First-principles data

According to r2SCAN+rVV10, an isolated slab with 8 metal-atom layers built from bulk ferroelectric Pca21 HfO₂ in the (101) orientation (Ps along c, 1 × (Cl⁻ on the + face, H⁺ on the − face) adsorbed per cell of area 36 Å²) (remark: not checked against measurements; sensitive to the arrangement of H; the k-mesh can miss a band edge) has an electron affinity from the bulk CBM at the positive polar surface of 2.58 eV and a bulk-referenced electron affinity (negative polarization face) of 1.20 eV.
According to HSE06 on r2SCAN+rVV10 geometries, a free-standing (111) slab of cubic (Fm-3m) ZrO₂ with 3 cation layers (bare surfaces, constrained to its original symmetry) (remark: not checked against measurements; keeps its phase only while its symmetry is held; the k-mesh can miss a band edge) has an electron affinity from the bulk CBM, averaged over both surfaces of 2.82 eV.